β-arsenic telluride (R3̄m) by r2SCAN+rVV10 => n(Te 5p) per atom summed over filled states 4.1, occupied Te 5p band center relative to the valence band maximum -2.79 eV
CsCo2Se3 (Cmcm) by r2SCAN+rVV10 => n(Cs 5p) per atom summed over filled states 6.0, DOS-weighted average of E − EF over occupied Cs 5p states -8.60 eV, n(Co 3d) per atom summed over filled states 7.5, DOS-weighted average of E − EF over occupied Co 3d states -3.14 eV, n(Se 4p) per atom summed over filled states 4.7, DOS-weighted average of E − EF over occupied Se 4p states -3.20 eV